Simulation summary

compound & space group & method & result \\
\hline
tetragonal La$_{2}$Nb$_{2}$Ge$_{2}$N & #139 & r2SCAN & plasma frequency ω$_{p}$ 2.64 eV; √⟨v_F²⟩ 3.27 ×10⁵ m/s; figure of merit ρ$_{0λ}$ 24.1 ×10⁻¹⁶ Ω m²; smallest intraband plasma frequency 1.91 eV; ħω_p (max) 2.94 eV; ρλ product along the best axis 20.0 ×10⁻¹⁶ Ω m² \\
orthorhombic Ba$_{2}$Zn & #36 & r2SCAN & plasma frequency ω$_{p}$ 1.78 eV; √⟨v_F²⟩ 2.82 ×10⁵ m/s; figure of merit ρ$_{0λ}$ 47.3 ×10⁻¹⁶ Ω m²; smallest intraband plasma frequency 0.91 eV; ħω_p (max) 2.78 eV; ρλ product along the best axis 20.8 ×10⁻¹⁶ Ω m² \\
hexagonal LaO & #176 & r²SCAN+rVV10 & plasma frequency ω$_{p}$ 1.16 eV; √⟨v_F²⟩ 1.93 ×10⁵ m/s; figure of merit ρ$_{0λ}$ 72.5 ×10⁻¹⁶ Ω m²; smallest intraband plasma frequency 0.93 eV; ħω_p (max) 1.52 eV; ρλ product along the best axis 41.8 ×10⁻¹⁶ Ω m² \\
orthorhombic SrLaGa & #63 & r2SCAN & plasma frequency ω$_{p}$ 1.39 eV; √⟨v_F²⟩ 2.19 ×10⁵ m/s; figure of merit ρ$_{0λ}$ 62.1 ×10⁻¹⁶ Ω m²; smallest intraband plasma frequency 1.31 eV; ħω_p (max) 1.52 eV; ρλ product along the best axis 52.2 ×10⁻¹⁶ Ω m² \\
orthorhombic RbCe$_{2}$Se$_{6}$ & #71 & r²SCAN+rVV10 & plasma frequency ω$_{p}$ 0.53 eV; √⟨v_F²⟩ 0.66 ×10⁵ m/s; figure of merit ρ$_{0λ}$ 124 ×10⁻¹⁶ Ω m²; smallest intraband plasma frequency 0.05 eV; ħω_p (max) 0.90 eV; ρλ product along the best axis 43.2 ×10⁻¹⁶ Ω m² \\
cubic Ba$_{2}$As & #225 & r²SCAN+rVV10 & plasma frequency ω$_{p}$ 1.04 eV; √⟨v_F²⟩ 2.24 ×10⁵ m/s; figure of merit ρ$_{0λ}$ 115 ×10⁻¹⁶ Ω m² \\
orthorhombic La$_{2}$Ga & #71 & r2SCAN & plasma frequency ω$_{p}$ 3.35 eV; √⟨v_F²⟩ 3.97 ×10⁵ m/s; figure of merit ρ$_{0λ}$ 19.4 ×10⁻¹⁶ Ω m²; smallest intraband plasma frequency 2.26 eV; ħω_p (max) 4.48 eV; ρλ product along the best axis 11.7 ×10⁻¹⁶ Ω m² \\
monoclinic Y$_{8}$CuGa$_{2}$ & #12 & r2SCAN & plasma frequency ω$_{p}$ 1.25 eV; √⟨v_F²⟩ 1.60 ×10⁵ m/s; figure of merit ρ$_{0λ}$ 56.6 ×10⁻¹⁶ Ω m²; smallest intraband plasma frequency 1.19 eV; ħω_p (max) 1.33 eV; ρλ product along the best axis 51.8 ×10⁻¹⁶ Ω m² \\
tetragonal Mn$_{3}$Ge & - & r2SCAN & plasma frequency ω$_{p}$ 3.79 eV; smallest intraband plasma frequency 3.67 eV; ħω_p (max) 3.85 eV \\
Ba3MgAg & Cmcm & r2SCAN & plasma frequency ω$_{p}$ 2.18 eV; √⟨v_F²⟩ 3.10 ×10⁵ m/s; figure of merit ρ$_{0λ}$ 34.2 ×10⁻¹⁶ Ω m²; smallest intraband plasma frequency 1.44 eV; ħω_p (max) 2.49 eV; ρλ product along the best axis 26.9 ×10⁻¹⁶ Ω m² \\
monoclinic Ba$_{6}$AuP$_{2}$I$_{3}$ & #12 & r²SCAN+rVV10 & plasma frequency ω$_{p}$ 0.21 eV; √⟨v_F²⟩ 1.24 ×10⁵ m/s; smallest intraband plasma frequency 0.21 eV; ħω_p (max) 0.22 eV \\
tetragonal Ni$_{2}$Pd$_{9}$Zn & #123 & r2SCAN & plasma frequency ω$_{p}$ 4.67 eV; √⟨v_F²⟩ 3.39 ×10⁵ m/s; figure of merit ρ$_{0λ}$ 9.91 ×10⁻¹⁶ Ω m²; smallest intraband plasma frequency 4.58 eV; ħω_p (max) 4.71 eV; ρλ product along the best axis 9.82 ×10⁻¹⁶ Ω m² \\